r2SCAN run on substitutional Ga on an Si site near the amorphous SiO2/amorphous InGaZnO4 interface, 0.1 Å into the amorphous SiO2 from interface 1, at a site bonded to 4 O, Fermi level at the VBM of amorphous InGaZnO4, against α-Ga and Si (remark: one site in one model; not checked against measurements) finished: formation energy for a defect charge of 0 = 4.84 eV, formation energy for a defect charge of -1 = 5.16 eV
HSE06 run on substitutional N_Si near the interface of SiO2 with an Si(001) substrate, 1.5 Å into the Si from interface 2, at a site bonded to 2 O + 2 Si, Fermi level at the VBM of Si, against N2 molecules and Si (remark: one site in one model; a nearby site is lower; a lower state of another sort isn't counted; includes a wider rearrangement of the stack; its rebonding leaves an atom further out short of a bond; not checked against measurements) finished: formation energy for a defect charge of -1 = 2.68 eV
r2SCAN run on H interstitial near the o-HfO2(100)/a-Al2O3 interface, 0.2 Å into the amorphous Al2O3 from interface 1, bonded to 1 O at charge +1, bonded to 2 Al at charge -1, Fermi level at the VBM of orthorhombic HfO2, against H2 molecules (remark: one site in one model; its depth differs with its charge; not checked against measurements) finished: formation energy for a defect charge of -1 = 4.07 eV
RPBE//rev-vdW-DF2 run on CH2/Mo(110) with 2.3 EtCp nm⁻² preadsorbed, 1.75 nm² cell (remark: the same calculation in rev-vdW-DF2 missed its lab check on clean surfaces) finished: formation energy relative to CH4(g) and H2(g) = 1.18 eV
r2SCAN run on F_O defect in a-In-Ga-O (In/Ga = 1/5), at an O site originally bonded to Ga at 1.84 Å, Ga at 1.84 Å, Ga at 1.92 Å, Fermi level at the conduction band minimum, against ½F2 and ½O2 (remark: a learned potential made the glass; not checked against measurements; one site in one model; it settled at another place or with other bonds; includes a lasting rearrangement of the glass) finished: energy of formation for charge state +1 = -0.20 eV
r2SCAN run on ruthenium silicide (RuSi) [Pm-3m], neutral vacant Ru site, rich limits set by the pure elements or spontaneous vacancies, ignoring other compounds (remark: not checked against measurements) finished: E_f (Ru-rich) = 0.95 eV, E_f (Si-rich) = 0.68 eV
rev-vdW-DF2 run on RuO(cymene) adsorbed on Ru(10-11), cymene: p-cymene (remark: this method missed its lab check; an adsorbate's ring lies on the surface, and has nearly left its metal) finished: formation energy taking Ru(s), CH4(g), H2O(g) and H2(g) as the reference states = 6.39 eV
r2SCAN run on interstitial O near the interfaces of the Hf0.5Zr0.5O2/SiO2 stack on Si(001), 1.5 Å into the amorphous SiO2 from interface 3, the second interface of SiO2 with Hf0.5Zr0.5O2, bonded to 1 O + 1 Si at charge 0, bonded to 2 Si at charge -2, Fermi level at the VBM of Si, against O2 molecules (remark: one site in one model; not converged with the cell's size; not checked against measurements) finished: formation energy for a defect charge of -1 = 0.14 eV, formation energy for a defect charge of -2 = -1.30 eV
HISS run on interstitial oxygen near the GeO2/Ge(001) heterointerface, 1.2 Å into the Ge from interface 1, bonded to 2 Ge at charge 0, bonded to 2 Ge at charge -2, Fermi level at the VBM of Ge, against O2 molecules (remark: one site in one model; the defect moves or rebonds away from this site; not converged with the cell's size; not checked against measurements) finished: formation energy for a defect charge of 0 = -2.28 eV, formation energy for a defect charge of -2 = 0.14 eV
r²SCAN+rVV10//rev-vdW-DF2 run on cyclo[C(O)CCHCHCCCH2CH2](ads) on Ir(100) (remark: the same calculation in rev-vdW-DF2 missed its lab check) finished: E_form (ref. H2O(g), CH4(g), H2(g)) = 7.82 eV
rev-vdW-DF2 run on SiH3 adsorbed on Si-terminated MnP-type RhSi(011) (axes b < a < c) precovered with 4.4 PF3 per nm², 1.58 nm² cell (remark: this method missed its lab check on clean surfaces) finished: formation energy relative to SiH4(g) and H2(g) = -0.41 eV
HISS run on a Si vacancy near the interface of pseudomorphic Si0.5Ge0.5 on Si(001), 7.5 Å into the Si from interface 1, at a site bonded to 4 Si, Fermi level at the VBM of Si0.5Ge0.5, against Si (remark: one site in one model; not checked against measurements) finished: formation energy for a defect charge of +2 = 5.25 eV, formation energy for a defect charge of +1 = 4.91 eV, formation energy for a defect charge of 0 = 4.83 eV, formation energy for a defect charge of -1 = 5.18 eV, formation energy for a defect charge of -2 = 5.85 eV
RPBE//rev-vdW-DF2 run on CH2C(O)CHC(O)O adsorbed on Rh(100) (remark: the same calculation in rev-vdW-DF2 missed its lab check) finished: E_form (ref. CH4(g), H2O(g), H2(g)) = 6.44 eV
r2SCAN run on B on Si's site near the interface of pseudomorphic Si0.75Ge0.25 on Si(001), 2.1 Å into the Si0.75Ge0.25 from interface 1, at a site bonded to 4 Si, Fermi level at the VBM of Si0.75Ge0.25, against α-rhombohedral B and Si (remark: one site in one model; not checked against measurements) finished: formation energy for a defect charge of -1 = 0.71 eV
r2SCAN run on H_i near the SiO2/Si0.5Ge0.5(001) interface, Si0.5Ge0.5 coherently strained to Si, 1.1 Å into the amorphous SiO2 from interface 2, bonded to 2 Si at charge +1, bonded to 1 Si at charge -1, Fermi level at the VBM of Si0.5Ge0.5, against H2 molecules (remark: one site in one model; its rebonding leaves an atom further out short of a bond; not checked against measurements) finished: formation energy for a defect charge of 0 = 1.00 eV
RPBE//rev-vdW-DF2 run on Ti(N(CH3)2)Cl2 adsorbed on Si-terminated C49-TiSi2(021) (axes a < c < b) (remark: the same calculation in rev-vdW-DF2 missed its lab check) finished: energy of formation from Ti(s), CH4(g), NH3(g), HCl(g) and H2(g) = -1.07 eV